First-principles data

compound & symmetry & case & theory & remark & substitution energy E$_{sub}$ [eV] \\
\hline
Ti$_{2}$TaCo$_{3}$ & P4/mmm & Hf substitutional on Ti, 1 in every 8 substituted & MS-PBEl & doubtful: it includes the strain energy of another functional's geometry & -1.3 \\